r²SCAN gives tetragonal SrTi₂Nb₂O₆ [No. 123] a crystallographic density Dx of 5.75 g/cm3, a formation energy with respect to competing phases of 28 meV atom⁻¹, a cohesive energy Ec of 6.60 eV atom⁻¹ and a D(EF) of 0.15 per eV per atom. r²SCAN gives SrCr2O4 [Pmmn] a crystallographic density Dx of 4.86 g/cm3, a formation energy with respect to competing phases of -59 meV atom⁻¹ and a cohesive energy Ec of 5.56 eV atom⁻¹.